| compound | symmetry | system | theory | remark | result |
|---|---|---|---|---|---|
| GdCoB2 | Cc | - | r2SCAN | - | maximum site-projected spin moment 7.039 Bohr magnetons |
| intermetallic Sr2Zn7In | #115 | neutral strontium vacancy defect (v_Sr), calculated in a cell of 30 atoms | r2SCAN | - | N(E) within ~0.4 eV of EF 0.454 states/eV per atom |
| TiMo5Ge2 (titanium molybdenum germanide) | #115 | - | HSE06 | - | N(E) within ~0.4 eV of EF 0.371 states/eV per atom |
| Ba2LaRuO6 (barium lanthanum ruthenium oxide) | #148 | vanadium incorporated on the ruthenium sublattice, 1/4 substitution | PBEsol | not the ground state | substitutional energy -4.6 eV |
| intermetallic Mg6GaSn | #123 | - | HISS | - | N(E) within ~0.4 eV of EF 0.309 states/eV per atom |
| intermetallic TiAg4 | #12 | - | r2SCAN | - | N(E) within ~0.4 eV of EF 0.709 states/eV per atom |
| Sr2SiF8 | C2/m | - | PET-MAD-S 1.6 (machine-learned potential) | - | minimum optical phonon frequency ω_min at the Γ point (imaginary modes negative) 86.13 1/cm |
| Ti3SnC (titanium tin carbide) | #12 | - | HSE06 | - | N(E) within ~0.4 eV of EF 0.559 states/eV per atom |
| Tb2BiO2 (terbium bismuth oxide) | #139 | (100) facet, 5.8 Å thick film | HSE06 | - | maximum site-projected spin moment 5.911 Bohr magnetons |
| Sr4HfCoO8 (strontium hafnium cobalt oxide) | #65 | neutral interstitial oxygen (O_i), calculated in a cell of 28 atoms | vdW-DF-C09 | - | net spin magnetic moment per cell 2 Bohr magnetons; maximum site-projected spin moment 0.706 Bohr magnetons |
| MgSbSe2I(100) slab | #12 | 6.6 Å thick film | r2SCAN | - | specific surface energy 0.2 J/m2 |
| intermetallic Ca4Mg2CoRh3 | #5 | - | HSE06 | doubtful | heat of formation -0.4 eV/atom |
| intermetallic WPd5Cu4 | #123 | - | HISS | - | N(E) within ~0.2 eV of EF 0.333 states/eV per atom |
| Cr3Si-type Mo3Si | - | silver incorporated on the molybdenum sublattice (Ag_Mo), 1/24 substitution | mBEEF | doubtful: the average over energy may be far from the value at the Fermi level itself, and can even change the other way | N(E) within ~0.4 eV of EF 0.504 states/eV per atom |
| SrB4O7 | #31 | germanium incorporated on the boron sublattice (Ge_B) (site 2 of 2), 1/16 substitution | AM05 | doubtful: it includes the strain energy of another functional's geometry | substitutional energy 5.6 eV |
| Ba2PI | #166 | neutral barium vacancy defect (v_Ba), calculated in a cell of 28 atoms | PBEsol | - | net spin magnetic moment per cell 2 Bohr magnetons; maximum site-projected spin moment 0.410 Bohr magnetons |
| Ca3ZnAl3Ge2 (calcium zinc aluminum germanide) | #189 | neutral calcium vacancy defect (v_Ca), calculated in a cell of 27 atoms | HSE06 | - | N(E) within ~0.4 eV of EF 0.202 states/eV per atom |
| intermetallic TiTaW2 | #216 | neutral oxygen interstitial (O_i), 32-atom supercell, elemental reference states | HSE06 | doubtful: it includes the strain energy of another functional's geometry | formation energy E_f -3.1 eV |
| Sc4Au3In | R-3m | neutral Au vacancy (14-fold site), 32-atom cell, from the pure elements | r2SCAN+SOC | - | formation energy E_f 2.2 eV |
| CaCoF5 (calcium cobalt fluoride) | #15 | - | r2SCAN | not the ground state | maximum site-projected spin moment 3.179 Bohr magnetons |
| Cs3IrF6 (cesium iridium fluoride) | #12 | - | PBEsol | - | minimum optical phonon frequency ω_min at the Γ point (imaginary modes negative) 45.22 1/cm |
| Rb4MnBr6 | R-3c | neutral O interstitial, 44-atom cell | PBEsol | - | net spin magnetic moment per cell 20 Bohr magnetons; maximum site-projected spin moment 4.495 Bohr magnetons |
| double perovskite Sr2AlTaO6 | - | lutetium incorporated on the strontium sublattice (Lu_Sr), 1/8 substitution | r2SCAN+rVV10 | - | substitutional energy 2.1 eV |
| RbLaSe2 (rubidium lanthanum selenide) | #166 | (11-20) facet, 13.2 Å thick film | optB88-vdW | - | electron affinity 2.2 eV |